- isolated Pt(ads) on biaxially strained Cu(110) (ε = −3%, compressive): transition-state theory on PBEsol with r2SCAN+rVV10's prefactor (remark: not checked against measurements; the adatom is metastable, as it's lower once it enters or rearranges the surface; the prefactor is assumed, and may be tenfold off) kex per path, adatom ↔ surface atom (T = 25 °C) 2.4e+09 s⁻¹, kex per path, adatom ↔ surface atom (T = 100 °C) 9.1e+09 s⁻¹, kex per path, adatom ↔ surface atom (T = 250 °C) 4.2e+10 s⁻¹